DFT results

Formula, Space group, System, Theory, Curie-Weiss temperature from energy mapping [K], measured
cubic MnI2, Fd-3m, transition: Curie, r2SCAN+U fit to orders, 8, "MnI2 (P-3m1): Curie-Weiss temperature -4 K (polycrystal, magnetic susceptibility)"